Calculated properties

Formula, Space group, Functional, Remark, Magnetization M [μB/atom]
FeOF, Pmc21, r2SCAN+U, -, 0.00
GdBi30CrSe40S8, P1, r2SCAN+rVV10, the magnetic order is undecided, 0.12
Cu18In9Ga8IrO36, P-3m1, r2SCANh, -, 0.00
Zr5InB8Sb, P3m1, r2SCAN+rVV10, -, 0.00
TaIrAuAl, P4/nmm, r2SCAN, -, 0.00
Ga16CON14, P-4m2, r2SCANh, -, 0.00
Cu5Al5GeO12, Pm, r2SCAN+U+rVV10, -, 0.00
ThTc3B2, P6/mmm, r2SCAN, the magnetic order is undecided, 0.00
Cu3SbS3, P21/c, r2SCAN, -, 0.00
Ca3Ge2, R-3, r2SCAN, -, 0.00
TaNiGa, Imma, r2SCAN, -, 0.08
ordered In6.5Ga1.5Sb11, P3m1, r2SCAN+rVV10, -, 0.00
PdPtAu, P4/nmm, r2SCAN, the magnetic order is undecided, 0.23
LiTcO4, F-43m, r2SCAN, -, 0.00
Sr5CaCu12Si6Se24, C2, r2SCANh, -, 0.00
SrThSb, I4/mmm, r2SCAN+rVV10, -, 0.00
CsSc3S4, R-3m, r2SCAN+rVV10, -, 0.00
CoPt2, P63mc, r2SCAN, -, 0.00
Zr19N20, P21/m, r2SCAN, -, 0.00
KTcO3, Cmmm, r2SCAN, the magnetic order is undecided, 0.00
BiZn7O3F13, P-1, r2SCAN+rVV10, -, 0.00
ScThN2, R-3m, r2SCAN, -, 0.00
InPO4, Pnma, r2SCAN, -, 0.00
PrCoB4, I4/mmm, r2SCAN, 4f moments left out; the magnetic order is undecided, 0.08
TiTa2V2O10, P-421m, HSE06, the magnetic order is undecided, 0.00
LiTi5O4, P63/mmc, r2SCAN+rVV10, -, 0.00
Ni3Sb, Cmcm, r2SCAN, -, 0.04
Ca2CuSbTe, P63/mmc, r2SCAN+rVV10, -, 0.00
TlRhGeS4, R-3, r2SCAN, -, 0.00
CaAu4ZnIn, I-4m2, r2SCAN, -, 0.00
CsZr2As3, P-3m1, r2SCAN, -, 0.00
Ta3Mo8N18, Amm2, r2SCAN, -, 0.00